| compound | symmetry | method | result |
|---|---|---|---|
| Cr2MnMoO8 | Cmmm, no. 65 | r²SCAN+U | electric field gradient Vzz at Mn -2.81 ×10²¹ V/m²; EFG asymmetry parameter η at the Mn site 0.67; Mn quadrupolar coupling magnitude 22.4 MHz; maximum manganese nuclear quadrupole resonance (NQR) frequency 6.27 MHz; electric field gradient Vzz at Cr -3.06 ×10²¹ V/m²; EFG asymmetry parameter η at the Cr site 0.52 |
| B2Mg2Rh5Si | P4/mbm, no. 127 | DFT (r2SCAN) | electric field gradient Vzz at B 0.11 ×10²¹ V/m²; EFG asymmetry parameter η at the B site 0.70; B quadrupolar coupling magnitude 0.110 MHz; maximum boron nuclear quadrupole resonance (NQR) frequency 0.059 MHz |
| Ga4PdSc | Cmcm, no. 63 | DFT (r2SCAN) | electric field gradient Vzz at Sc 2.49 ×10²¹ V/m²; EFG asymmetry parameter η at the Sc site 0.58; Sc quadrupolar coupling magnitude 13.2 MHz; maximum scandium nuclear quadrupole resonance (NQR) frequency 2.74 MHz; electric field gradient Vzz at Pd 3.02 ×10²¹ V/m²; EFG asymmetry parameter η at the Pd site 0.48 |
| CaLa3Cu2 | Pmc21 | DFT (r2SCAN) | electric field gradient Vzz at Ca -0.32 ×10²¹ V/m²; EFG asymmetry parameter η at the Ca site 0.80; Ca quadrupolar coupling magnitude 0.320 MHz; maximum calcium nuclear quadrupole resonance (NQR) frequency 0.064 MHz |
| B2CGdNi2 | I4/mmm, no. 139 | DFT (r2SCAN) | electric field gradient Vzz at Gd 14.3 ×10²¹ V/m²; EFG asymmetry parameter η at the Gd site 0.00; Gd quadrupolar coupling magnitude 440 MHz; maximum gadolinium nuclear quadrupole resonance (NQR) frequency 220 MHz; electric field gradient Vzz at Ni 2.71 ×10²¹ V/m²; EFG asymmetry parameter η at the Ni site 0.00 |
| Cs2NaInI6 | Fm-3m | r²SCAN+rVV10 | electric field gradient Vzz at Cs 0.00 ×10²¹ V/m²; electric field gradient Vzz at Na 0.00 ×10²¹ V/m²; electric field gradient Vzz at In 0.00 ×10²¹ V/m²; electric field gradient Vzz at I 39.7 ×10²¹ V/m²; EFG asymmetry parameter η at the I site 0.00; I quadrupolar coupling magnitude 661 MHz |
| AgCa6Mg5 | Cmmm, no. 65 | DFT (r2SCAN) | electric field gradient Vzz at Ag -1.53 ×10²¹ V/m²; EFG asymmetry parameter η at the Ag site 0.88 |
| F7SnTa | P21/m, no. 11 | DFT (r2SCAN) | electric field gradient Vzz at Sn -10.5 ×10²¹ V/m²; EFG asymmetry parameter η at the Sn site 0.42; electric field gradient Vzz at Ta 17.9 ×10²¹ V/m²; EFG asymmetry parameter η at the Ta site 0.77; Ta quadrupolar coupling magnitude 1369 MHz; maximum tantalum nuclear quadrupole resonance (NQR) frequency 275 MHz |
| Co2Sc7Te2 | Imm2, no. 44 | DFT (r2SCAN) | electric field gradient Vzz at Co 6.80 ×10²¹ V/m²; EFG asymmetry parameter η at the Co site 0.41; Co quadrupolar coupling magnitude 69.0 MHz; maximum cobalt nuclear quadrupole resonance (NQR) frequency 14.5 MHz |
| TiTa2Mn3 | P4/mmm | DFT (r2SCAN) | electric field gradient Vzz at Ti -0.56 ×10²¹ V/m²; EFG asymmetry parameter η at the Ti site 0.00; Ti quadrupolar coupling magnitude 3.37 MHz; maximum titanium nuclear quadrupole resonance (NQR) frequency 0.722 MHz; electric field gradient Vzz at Ta 2.08 ×10²¹ V/m²; EFG asymmetry parameter η at the Ta site 0.00 |
| Sr5SnGe2 | I4/mcm | DFT (r2SCAN) | electric field gradient Vzz at Sn -1.38 ×10²¹ V/m²; EFG asymmetry parameter η at the Sn site 0.00; electric field gradient Vzz at Ge 12.4 ×10²¹ V/m²; EFG asymmetry parameter η at the Ge site 0.14; Ge quadrupolar coupling magnitude 58.7 MHz; maximum germanium nuclear quadrupole resonance (NQR) frequency 9.76 MHz |
| VAl13 | C2/m | DFT (r2SCAN) | electric field gradient Vzz at V 0.90 ×10²¹ V/m²; EFG asymmetry parameter η at the V site 0.89; V quadrupolar coupling magnitude 1.13 MHz; maximum vanadium nuclear quadrupole resonance (NQR) frequency 0.222 MHz |
| GeHf4N2P | P-6m2, no. 187 | DFT (r2SCAN) | electric field gradient Vzz at Ge -15.1 ×10²¹ V/m²; EFG asymmetry parameter η at the Ge site 0.00; Ge quadrupolar coupling magnitude 71.4 MHz; maximum germanium nuclear quadrupole resonance (NQR) frequency 11.9 MHz; electric field gradient Vzz at P 0.79 ×10²¹ V/m²; EFG asymmetry parameter η at the P site 0.00 |
| AlB14Mg | Imma, no. 74 | DFT (r2SCAN) | electric field gradient Vzz at Mg -0.93 ×10²¹ V/m²; EFG asymmetry parameter η at the Mg site 0.81; Mg quadrupolar coupling magnitude 4.46 MHz; maximum magnesium nuclear quadrupole resonance (NQR) frequency 1.22 MHz; electric field gradient Vzz at Al 3.27 ×10²¹ V/m²; EFG asymmetry parameter η at the Al site 0.92 |
| Ce2Rb3S6Zr | C2/m, no. 12 | r²SCAN+rVV10 | electric field gradient Vzz at Zr -4.75 ×10²¹ V/m²; EFG asymmetry parameter η at the Zr site 0.01; Zr quadrupolar coupling magnitude 20.2 MHz; maximum zirconium nuclear quadrupole resonance (NQR) frequency 6.07 MHz |
| Ba3Cu2Sb4 | C2/m, no. 12 | r²SCAN+rVV10 | electric field gradient Vzz at Cu -2.22 ×10²¹ V/m²; EFG asymmetry parameter η at the Cu site 0.94; Cu quadrupolar coupling magnitude 11.8 MHz; maximum copper nuclear quadrupole resonance (NQR) frequency 6.72 MHz |
| Ca2Ni3RhSi4 | P-4m2, no. 115 | DFT (r2SCAN) | electric field gradient Vzz at Ca 0.94 ×10²¹ V/m²; EFG asymmetry parameter η at the Ca site 0.14; Ca quadrupolar coupling magnitude 0.930 MHz; maximum calcium nuclear quadrupole resonance (NQR) frequency 0.199 MHz; electric field gradient Vzz at Rh -0.57 ×10²¹ V/m²; EFG asymmetry parameter η at the Rh site 0.00 |
| AsAu2CsS4 | I222, no. 23 | r²SCAN+rVV10 | electric field gradient Vzz at Cs 4.87 ×10²¹ V/m²; EFG asymmetry parameter η at the Cs site 0.45; Cs quadrupolar coupling magnitude 0.404 MHz; maximum cesium nuclear quadrupole resonance (NQR) frequency 0.085 MHz; electric field gradient Vzz at As -0.53 ×10²¹ V/m²; EFG asymmetry parameter η at the As site 0.65 |
| Ag2CaF8 | C2/c, no. 15 | DFT (r2SCAN) | electric field gradient Vzz at Ag -23.8 ×10²¹ V/m²; EFG asymmetry parameter η at the Ag site 0.12; electric field gradient Vzz at Ca 0.49 ×10²¹ V/m²; EFG asymmetry parameter η at the Ca site 0.85; Ca quadrupolar coupling magnitude 0.482 MHz; maximum calcium nuclear quadrupole resonance (NQR) frequency 0.095 MHz |
| Cl6KRb | P2/m, no. 10 | r²SCAN+rVV10 | electric field gradient Vzz at Rb 2.02 ×10²¹ V/m²; EFG asymmetry parameter η at the Rb site 0.02; Rb quadrupolar coupling magnitude 6.51 MHz; maximum rubidium nuclear quadrupole resonance (NQR) frequency 3.26 MHz; electric field gradient Vzz at K 0.91 ×10²¹ V/m²; EFG asymmetry parameter η at the K site 0.06 |
| Sr2MgZrS5 | Cmc21 | DFT (r2SCAN) | electric field gradient Vzz at Mg 2.36 ×10²¹ V/m²; EFG asymmetry parameter η at the Mg site 0.65; Mg quadrupolar coupling magnitude 11.4 MHz; maximum magnesium nuclear quadrupole resonance (NQR) frequency 3.19 MHz; electric field gradient Vzz at Zr -6.05 ×10²¹ V/m²; EFG asymmetry parameter η at the Zr site 0.59 |
| C18H26F12HgN2P2S2 | P-1, no. 2 | r²SCAN+rVV10 | electric field gradient Vzz at N 0.82 ×10²¹ V/m²; EFG asymmetry parameter η at the N site 0.59; N quadrupolar coupling magnitude 0.407 MHz; maximum nitrogen nuclear quadrupole resonance (NQR) frequency 0.366 MHz; electric field gradient Vzz at P 0.77 ×10²¹ V/m²; EFG asymmetry parameter η at the P site 0.08 |
| Pd4TiZn3 | I4/mmm, no. 139 | DFT (r2SCAN) | electric field gradient Vzz at Ti -0.09 ×10²¹ V/m²; EFG asymmetry parameter η at the Ti site 0.00; Ti quadrupolar coupling magnitude 0.520 MHz; maximum titanium nuclear quadrupole resonance (NQR) frequency 0.111 MHz; electric field gradient Vzz at Pd -2.27 ×10²¹ V/m²; EFG asymmetry parameter η at the Pd site 0.83 |
| EuI3Tl | Cmcm, no. 63 | r²SCAN+rVV10 | electric field gradient Vzz at Tl 6.07 ×10²¹ V/m²; EFG asymmetry parameter η at the Tl site 0.38; electric field gradient Vzz at Eu 1.93 ×10²¹ V/m²; EFG asymmetry parameter η at the Eu site 0.32; Eu quadrupolar coupling magnitude 42.1 MHz; maximum europium nuclear quadrupole resonance (NQR) frequency 12.4 MHz |
| CrNi2Pt | P4/mmm, no. 123 | DFT (r2SCAN) | electric field gradient Vzz at Cr 1.04 ×10²¹ V/m²; EFG asymmetry parameter η at the Cr site 0.00; Cr quadrupolar coupling magnitude 3.77 MHz; maximum chromium nuclear quadrupole resonance (NQR) frequency 1.88 MHz; electric field gradient Vzz at Ni -2.08 ×10²¹ V/m²; EFG asymmetry parameter η at the Ni site 0.72 |
| C14H12CdN6O2S2 | P21/c, no. 14 | r²SCAN+rVV10 | electric field gradient Vzz at S 21.4 ×10²¹ V/m²; EFG asymmetry parameter η at the S site 0.19; S quadrupolar coupling magnitude 35.8 MHz; maximum sulfur nuclear quadrupole resonance (NQR) frequency 18.0 MHz |
| Br9CaHg2Rb3 | P-3m1, no. 164 | r²SCAN+rVV10 | electric field gradient Vzz at Ca 0.079 ×10²¹ V/m²; EFG asymmetry parameter η at the Ca site 0.00; Ca quadrupolar coupling magnitude 0.078 MHz; maximum calcium nuclear quadrupole resonance (NQR) frequency 0.017 MHz |
| Ca4CuAgN2 | Amm2 | DFT (r2SCAN) | electric field gradient Vzz at Cu -2.78 ×10²¹ V/m²; EFG asymmetry parameter η at the Cu site 0.96; Cu quadrupolar coupling magnitude 14.8 MHz; maximum copper nuclear quadrupole resonance (NQR) frequency 8.45 MHz; electric field gradient Vzz at Ag 6.61 ×10²¹ V/m²; EFG asymmetry parameter η at the Ag site 0.67 |
| BCa2GaPt6 | R-3m, no. 166 | DFT (r2SCAN) | electric field gradient Vzz at Ca 1.11 ×10²¹ V/m²; EFG asymmetry parameter η at the Ca site 0.00; Ca quadrupolar coupling magnitude 1.09 MHz; maximum calcium nuclear quadrupole resonance (NQR) frequency 0.234 MHz; electric field gradient Vzz at Ga -12.0 ×10²¹ V/m²; EFG asymmetry parameter η at the Ga site 0.00 |
| Ba2CuGe2O7 | P-421m | DFT (r2SCAN) | electric field gradient Vzz at Ba -13.3 ×10²¹ V/m²; EFG asymmetry parameter η at the Ba site 0.25; Ba quadrupolar coupling magnitude 75.9 MHz; maximum barium nuclear quadrupole resonance (NQR) frequency 38.4 MHz; electric field gradient Vzz at Cu -17.7 ×10²¹ V/m²; EFG asymmetry parameter η at the Cu site 0.00 |
| MnPd2Rh5 | I4/mmm, no. 139 | DFT (r2SCAN) | electric field gradient Vzz at Mn -0.07 ×10²¹ V/m²; EFG asymmetry parameter η at the Mn site 0.14; Mn quadrupolar coupling magnitude 0.537 MHz; maximum manganese nuclear quadrupole resonance (NQR) frequency 0.161 MHz; electric field gradient Vzz at Pd 0.75 ×10²¹ V/m²; EFG asymmetry parameter η at the Pd site 0.88 |
| InLa2Ni2 | Pbam, no. 55 | DFT (r2SCAN) | electric field gradient Vzz at In -6.28 ×10²¹ V/m²; EFG asymmetry parameter η at the In site 0.99; In quadrupolar coupling magnitude 117 MHz; maximum indium nuclear quadrupole resonance (NQR) frequency 17.9 MHz |